First-principles data

We ran r2SCAN+rVV10 on rhombohedral selenium trioxide [R-3c, no. 167] and found that its shear modulus is 150 GPa and its Young's modulus is 337 GPa.
When tetragonal Ni2PtCu2Al5 [P4/mmm, no. 123] is calculated with r2SCAN, the shear modulus is 67 GPa and the Young's modulus is 176 GPa.
When monoclinic SrPt4P6 [P2_1/c, no. 14] is calculated with r2SCAN, the shear modulus is 68 GPa and the Young's modulus is 176 GPa.
When orthorhombic YAl3C3 [Pbca, no. 61] is calculated with r2SCAN, the shear modulus is 146 GPa and the Young's modulus is 339 GPa.
We ran r2SCAN on C15 ZrCo2 [Fd-3m, no. 227] and found that its shear modulus is 76 GPa and its Young's modulus is 198 GPa.
As measured, ZrSi2 (Cmcm) has a Young's modulus of 262.82 GPa (293 K). When hexagonal zirconium disilicide [P6_222, no. 180] is calculated with r2SCAN+rVV10, the shear modulus is 105 GPa and the Young's modulus is 251 GPa.
We ran r2SCAN+rVV10 on orthorhombic NaLiGa4 [Immm, no. 71] and found that its shear modulus is 29 GPa and its Young's modulus is 72 GPa.
When tetragonal Rb3Nb8O12 [I4/mmm, no. 139] is calculated with r2SCAN, the shear modulus is 61 GPa and the Young's modulus is 153 GPa.
When hexagonal KFe12Sn3Sb3 [P-62m, no. 189] is calculated with r2SCAN, the shear modulus is 34 GPa and the Young's modulus is 88 GPa.
We ran r2SCAN on cubic Ti6WN8 [Fm-3m, no. 225] and found that its shear modulus is 177 GPa and its Young's modulus is 434 GPa.
We ran r2SCAN on monoclinic Nb9Ni11Sn11 [C2, no. 5] and found that its shear modulus is 71 GPa and its Young's modulus is 183 GPa.
When monoclinic Pb3Er8Bi5Te24 [Cm, no. 8] is calculated with r2SCAN+rVV10, the shear modulus is 14 GPa and the Young's modulus is 38 GPa.
When tetragonal FeNi11Ga2Al2 [P4/mmm, no. 123] is calculated with r2SCAN, the shear modulus is 92 GPa and the Young's modulus is 240 GPa.
We ran r2SCAN on MnP-type tungsten phosphide [Pnma, no. 62] and found that its shear modulus is 129 GPa and its Young's modulus is 326 GPa.
When Fe8AuAl [P4/mmm] is calculated with r2SCAN, the shear modulus is 52 GPa and the Young's modulus is 141 GPa.
We ran r2SCAN on triclinic Li2Ca9PbNi4Si8O32 [P1, no. 1] and found that its shear modulus is 49 GPa and its Young's modulus is 128 GPa.